Computed values

Within r²SCAN with HSE06 band edges, a Bi substitutional on Al in GaAl₃P₄ (P4̄3m) (atomically ordered alloy) is found to have a maximum stable charge state, q_max of 2 e and a lowest stable net charge of 0.00 e. Within DD-RSH-CAM, an Er substitutional on Zn in zinc selenide (ZnSe) (remark: this method missed its lab check) is found to have a maximum stable charge state, q_max of 1 e and a lowest stable net charge of 0.00 e. Within r²SCAN with HSE06 band edges, a Nb substitutional on Al in Al₇BN₈ (Cm) (ordered compound, not a random alloy, Wyckoff site 4b, 4 × N at d_avg = 1.90 Å) is found to have a maximum stable charge state, q_max of 2 e. Within DD-RSH-CAM, a Re substitutional on Al in Al₄Sb₃As (P4̄3m) (atomically ordered alloy) is found to have a maximum stable charge state, q_max of 1 e and a lowest stable net charge of -1 e. An Ir substitutional on In in indium nitride (InN) was studied in HSE (remark: this method missed its lab check), where its maximum stable charge state, q_max equals 2 e and its lowest stable net charge equals 0.00 e. Within HSE, a Zr substitutional on Bi in rhombohedral bismuth telluride (R3̄m) (remark: a further charge may be stable; this method missed its lab check) is found to have a maximum stable charge state, q_max of 1 e and a lowest stable net charge of 0.00 e. An interstitial Al atom in MgZn₃Se₄ (P4̄3m) (atomically ordered alloy) was studied in DD-RSH-CAM (remark: a lower state may be missing; a further charge may be stable; this method missed its lab check), where its maximum stable charge state, q_max equals 3 e and its lowest stable net charge equals -1 e. A Se substitutional on F in calcium fluoride (CaF₂) (Fm3̄m) was studied in HSE (remark: a further charge may be stable; the carriers may be the host's own; a charge may not be stable; not checked against measurements), where its maximum stable charge state, q_max equals 5 e. Within DD-RSH-CAM, an interstitial Zn atom in Bi₃SbTe₆ (R3̄m) (atomically ordered alloy) (remark: a further charge may be stable; a lower state may be missing; this method missed its lab check) is found to have a maximum stable charge state, q_max of 2 e and a lowest stable net charge of 0.00 e. An interstitial Au atom in stibnite antimony trisulfide was studied in DD-RSH-CAM (remark: a lower state may be missing; a charge may not be stable; a further charge may be stable; this method missed its lab check), where its maximum stable charge state, q_max equals 3 e. Within r²SCAN with HSE06 band edges, an interstitial Ta atom in InAl₃As₄ (P4̄3m) (atomically ordered alloy) (remark: a lower state may be missing) is found to have a maximum stable charge state, q_max of 2 e and a lowest stable net charge of -1 e. An interstitial Si atom in luzonite Ga₃AlAs₄ (P4̄3m) (atomically ordered alloy) was studied in DD-RSH-CAM (remark: a charge may not be stable; a lower state may be missing; the guest may have taken a host atom's site; a further charge may be stable; this method missed its lab check), where its maximum stable charge state, q_max equals 4 e. A F substitutional on Te in BiSbTe₃ (P2/m) (ordered alloy, 1e Wyckoff site, mixed Sb2Bi4 coordination shell, average bond length 3.23 Å) was studied in DD-RSH-CAM (remark: a charge may not be stable; a further charge may be stable; this method missed its lab check), where its maximum stable charge state, q_max equals 1 e and its lowest stable net charge equals -1 e. An interstitial Fe atom in tungsten trioxide (WO₃) (P2₁/c) was studied in HSE (remark: a lower state may be missing; a further charge may be stable; a charge may not be stable; this method missed its lab check), where its maximum stable charge state, q_max equals 6 e and its lowest stable net charge equals 0.00 e. A Sb substitutional on Al in Ga₃AlP₄ (P4̄3m) (atomically ordered alloy) was studied in r²SCAN with HSE06 band edges, where its maximum stable charge state, q_max equals 2 e and its lowest stable net charge equals 0.00 e. Within HSE, interstitial F in orthorhombic Sb2Se3 (Pnma) (remark: a lower state may be missing; this method missed its lab check) is found to have a maximum stable charge state, q_max of 1 e and a lowest stable net charge of -1 e. Within HSE, an interstitial Mg atom in Ga₇AlAs₈ (F4̄3m) (atomically ordered alloy) (remark: a further charge may be stable; a lower state may be missing; this method missed its lab check) is found to have a maximum stable charge state, q_max of 2 e and a lowest stable net charge of 0.00 e. A Cu substitutional on Hf in monoclinic hafnium oxide was studied in r²SCAN with HSE06 band edges (remark: a further charge may be stable; this method missed its lab check), where its maximum stable charge state, q_max equals 2 e. An interstitial Cu atom in molybdite (molybdenum trioxide) was studied in r²SCAN+rVV10 with HSE06 band edges (remark: a lower state may be missing; a further charge may be stable), where its maximum stable charge state, q_max equals 3 e and its lowest stable net charge equals 0.00 e. Interstitial Ar in tetragonal BaTiO3 (P4mm) was studied in HSE (remark: the perfect host is probably unstable at 0 K; a lower state may be missing; the carriers may be the host's own; the guest may have taken a host atom's site; a further charge may be stable; this method missed its lab check), where its maximum stable charge state, q_max equals 2 e and its lowest stable net charge equals 0.00 e. Within r²SCAN with HSE06 band edges, an interstitial Si atom in MgZn₇Se₈ (F4̄3m) (atomically ordered alloy) (remark: a lower state may be missing; the guest may have taken a host atom's site; a further charge may be stable) is found to have a maximum stable charge state, q_max of 4 e. A Ti substitutional on Mg in magnesium aluminate spinel was studied in r²SCAN with HSE06 band edges (remark: a further charge may be stable; this method missed its lab check), where its maximum stable charge state, q_max equals 2 e and its lowest stable net charge equals 0.00 e. Within HSE, an Er substitutional on Hf in 1T-hafnium disulfide (P3̄m1) (remark: not checked against measurements) is found to have a maximum stable charge state, q_max of 0.00 e and a lowest stable net charge of -1 e. An interstitial Pt atom in dysprosium oxide (Dy₂O₃) (Ia3̄) was studied in r²SCAN with HSE06 band edges (remark: a further charge may be stable; a lower state may be missing), where its maximum stable charge state, q_max equals 4 e and its lowest stable net charge equals -2 e.